- SrPbCu2O2Te2 in P3m1: optPBE-vdW density of states within about 0.2 eV of the Fermi level 0.552 states/eV per atom
- C15 NbCo2 in Fd-3m, +2% uniaxial strain along [111]: DFT-LDA density of states within about 0.2 eV of the Fermi level 1.545 states/eV per atom, energy relative to the unstrained cell 5.453 meV/atom, uniaxial stress, positive in tension 7.143 GPa
- B2 nickel monoaluminide, [110] axis strained uniaxially by -1%: r2SCAN meta-GGA density of states within about 0.2 eV of the Fermi level 0.405 states/eV per atom, mean Fermi velocity 7.119 10⁵ m/s, energy relative to the unstrained cell 0.998 meV/atom, uniaxial stress, positive in tension -2.716 GPa
- tungsten diboride in R-3m: HSE06 hybrid DFT density of states within about 0.2 eV of the Fermi level 0.256 states/eV per atom